Computed values

- Be2GeSiN4 (I-4): r2SCAN (remark: signs depend on the cell's orientation) second-harmonic coefficient (d14) -2.81 pm/V, second-harmonic coefficient (d31) -0.34 pm/V
- SnHfCa₂N₄ (P2/m), at 300 K: r2SCAN lattice thermal conductivity within one 100 nm grain (a) 5.2 W/(m K), lattice thermal conductivity within one 100 nm grain (b) 8.4 W/(m K), lattice thermal conductivity within one 100 nm grain (c) 3.4 W/(m K)
- Sb2OSe2 (C2/m): r²SCAN and r²SCAN+rVV10 highest polar longitudinal frequency 620 cm-1
- Sr3B6O11F2 (P21): r2SCAN (remark: signs depend on the cell's orientation) Pockels coefficient (r22) -1.29 pm/V, Pockels coefficient (r61) 0.74 pm/V, Pockels coefficient (r12) 0.63 pm/V, Pockels coefficient (r41) 0.38 pm/V, Pockels coefficient (r63) 0.36 pm/V, Pockels coefficient (r52) 0.31 pm/V
- rutile germanium dioxide (P4₂/mnm), electrons as charge carriers: HSE06 with spin–orbit coupling Seebeck coefficient at 600 K (doping 1e+18 per cm³) -418 μV/K, Seebeck coefficient at 600 K (doping 1e+19 per cm³) -227 μV/K, Seebeck coefficient at 600 K (doping 1e+20 per cm³) -77 μV/K
- NiRb₂O₂ (I4/mmm): r²SCAN+U isochoric specific heat at 298 K 0.421 J/(g K)
- Tl2HgSiSe4 (I-42m): HSE06 with spin–orbit coupling undoped Seebeck coefficient (a, 600 K) 214 μV/K, undoped Seebeck coefficient (a, 900 K) 87 μV/K, undoped Seebeck coefficient (c, 600 K) -886 μV/K, undoped Seebeck coefficient (c, 900 K) -614 μV/K
- TiSrGeO₅ (C2/c): r2SCAN (remark: has imaginary modes) most imaginary phonon frequency -105 cm-1, highest phonon frequency 873 cm-1
- Al₄Sb₂O₉ (Pbam): r2SCAN nearest neighbours (Al–O) 1.73 Å, nearest neighbours (Sb–O) 2.01 Å
- ordered Mg₀.₅Cd₀.₅Te (Cm), electrons as charge carriers: HSE06 with spin–orbit coupling highest power factor over relaxation time (300 K) 1.6 ×10¹⁰ W/(m K² s), highest power factor over relaxation time (600 K) 4.2 ×10¹⁰ W/(m K² s), highest power factor over relaxation time (900 K) 7.7 ×10¹⁰ W/(m K² s)
- Ga₅As₂PS₃ (Pmm2): r2SCAN largest shear thickness coupling k2 1.6 %, largest clamped film e31f 0.23 C/m², largest harvesting figure 0.52 GPa
- Cu₂La₂O₂SeS (P4mm): r2SCAN energy of formation -2.24 eV/atom
- Sn₃MgSe₄ (R3̄m): r²SCAN+rVV10 rms displacement along one axis at 0 K (Mg) 0.066 Å, rms displacement along one axis at 0 K (Sn) 0.046 Å, rms displacement along one axis at 0 K (Se) 0.047 Å
- cubic Laves phase Ir₂Lu: r2SCAN resistivity rise at 300 K 0.35 % per K, resistivity at 77 K 15 μΩ cm, resistivity of 8nm wire along best of three axes at 300 K 110 μΩ cm, current weighted mean free path at 300 K 3.2 nm, Drude lifetime at 300 K 8.6 fs, electronic thermal conductivity by Wiedemann Franz at 300 K 9.7 W/(m K)
- Mn4Al3 (C2/m): r2SCAN percent change of axes for 1 percent of volume (a) 0.21, percent change of axes for 1 percent of volume (b) 0.54, percent change of axes for 1 percent of volume (c) 0.25
- HgCdTe2 (I-42d): r²SCAN with spin–orbit coupling (remark: The undoped crystal's own electrons and holes change the coefficient by 10 μV/K or more up to 10¹⁸ per cm³ at 300 K, up to 10¹⁹ at 600 K and up to 10¹⁹ at 900 K, and the second set's often at heavier doping and lower temperature too. Those values, of which some even have their sign reversed, hang on the gap, and on giving electrons and holes the same relaxation time. r2SCAN usually makes a gap too narrow. HSE06 gives these bands a gap of 0.48 eV) undoped conductivity over relaxation time (300 K) 0.089 ×10¹⁸ per Ω m s, undoped conductivity over relaxation time (600 K) 0.55 ×10¹⁸ per Ω m s, undoped conductivity over relaxation time (900 K) 1.3 ×10¹⁸ per Ω m s
- SnP₂N₄ (Cmm2): r2SCAN mean on site force constant (Sn) 144 N/m, mean on site force constant (P) 769 N/m, mean on site force constant (N) 439 N/m
- CaSiTeO6 (P312): r2SCAN isochoric specific heat at 298 K 0.519 J/(g K)
- ordered Ba₃As₀.₅P₁.₅ (R3): r²SCAN+rVV10 and r²SCAN elastic constant (C11) 47.9 GPa, elastic constant (C12) 29.0 GPa, elastic constant (C13) 21.7 GPa, elastic constant (C33) 33.3 GPa, elastic constant (C44) 8.8 GPa, elastic constant (C14) 0.7 GPa
- Bi₂GeSe₄ (R3m), at 300 K: r²SCAN+rVV10 median speed (heat carriers along the worst direction) 0.77 km/s, median lifetime (heat carriers along the worst direction) 36 ps
- Y5N (R-3m): r2SCAN (remark: without LO-TO splitting) top optical phonon 367 cm-1
- Ag₂SiSe₃ (P2₁/c): HSE06 with spin–orbit coupling undoped Seebeck coefficient (best conducting, 900 K) -813 μV/K, undoped Seebeck coefficient (second, 900 K) -762 μV/K, undoped Seebeck coefficient (third, 900 K) -850 μV/K
- AlMgLiH₆ (P321): r2SCAN rms displacement at 298 K (H, c) 0.157 Å, rms displacement at 298 K (H, perpendicular to c) 0.150 Å
- WSc₂O₆ (P321): r2SCAN electronic permittivity 4.89, ionic permittivity 23.0, refractive index 2.21, birefringence 0.086, reflectance below the gap 0.142, electronic polarisability 14.2 Å³ per formula unit